Simulation summary

According to DFT (LDA), perovskite (CaTiO3)_8 containing 1 Ca-site La and 1 Ti-site Sc (one SQS supercell relaxed to zero stress, P1 symmetry, apc ≤ bpc ≤ cpc, monodomain, fixed-strain response at T = 0 K) (remark: the same calculation in r2SCAN+rVV10 missed its lab check; the perovskite cell's tilts and polarity may come from its cation order; functionals disagree on how polar it is; the cell is polar, so this may be a frozen ferroelectric's response; r2SCAN+rVV10 overestimates undoped CaTiO3's permittivity) has a large-signal εr (E ∥ a, ±1 MV/cm) of 121, an a-axis polarisation induced by a field of 1 MV/cm in the less polarisable sense of 10.58 μC/cm², an energy storage density at 1 MV/cm along the a axis, in the stiffer sense of 4.50 J/cm³, a dielectric polarisation induced along a by a 1 MV cm⁻¹ field in the higher-permittivity sense of 10.72 μC/cm² and an energy-storage density W at E = 1 MV/cm (E ∥ a, softer sense) of 4.48 J/cm³.
At the DFT-PBEsol level, Ce-substituted perovskite CaTiO3 (1 Ce on Ti sites per 8 formula units) (at zero stress, P1 phase, pseudocubic a ≤ b ≤ c, monodomain, 0 K, strain held fixed) (remark: the same calculation in r2SCAN+rVV10 missed its lab check; seems to include a switch that may be irreversible; the cell is polar, so this may be a frozen ferroelectric's response; r2SCAN+rVV10 overestimates undoped CaTiO3's permittivity) shows a large-signal εr (E ∥ a, ±1 MV/cm) of 120, an a-axis polarisation induced by a field of 1 MV/cm in the less polarisable sense of 6.63 μC/cm², an energy storage density at 1 MV/cm along the a axis, in the stiffer sense of 3.40 J/cm³, a dielectric polarisation induced along a by a 1 MV cm⁻¹ field in the higher-permittivity sense of 14.40 μC/cm² and an energy-storage density W at E = 1 MV/cm (E ∥ a, softer sense) of 3.06 J/cm³.
According to DFT-PBEsol, perovskite CaTiO3 with 4 Bi for Ca and 4 Sc for Ti in 8 formula units (one quasi-random cell, stress-free, space group Cc, pseudocubic axes a ≤ b ≤ c, single domain at 0 K and fixed strain) (remark: the same calculation in r2SCAN+rVV10 missed its lab check; the perovskite cell's tilts and polarity may come from its cation order; the cell is polar, so this may be a frozen ferroelectric's response; r2SCAN+rVV10 overestimates undoped CaTiO3's permittivity) has a large-signal permittivity along c over ±1 MV/cm of 52.1, a dielectric polarization induced by a c-axis bias of 1 MV/cm of the stiffer polarity of 3.92 μC/cm², a volumetric energy density stored at a c-axis bias of 1 MV/cm of the stiffer polarity of 1.90 J/cm³, a P(1 MV/cm) − P(0) along c in the softer sense of 5.14 μC/cm² and a U_stored (E = 1 MV/cm, E ∥ c, softer polarity) of 2.74 J/cm³.
According to DFT-PBEsol, TiO2 in the rutile structure with Ti partially replaced by Y and P (1 and 1, respectively, in 16 formula units) (lowest-energy arrangement identified, unstressed, P1, a ≤ b in the ideal rutile setting, single-domain constant-strain response at 0 K) (remark: the same calculation in r2SCAN+rVV10 missed its lab check; the rutile cell can't hold a distortion that may lower it; the cell is polar, so this may be a frozen ferroelectric's response; undoped rutile TiO2 comes out much too soft) has a large-signal permittivity along c over ±1 MV/cm of 165, a dielectric polarization induced by a c-axis bias of 1 MV/cm of the stiffer polarity of 12.58 μC/cm², a volumetric energy density stored at a c-axis bias of 1 MV/cm of the stiffer polarity of 5.35 J/cm³, a P(1 MV/cm) − P(0) along c in the softer sense of 16.54 μC/cm² and a U_stored (E = 1 MV/cm, E ∥ c, softer polarity) of 5.41 J/cm³.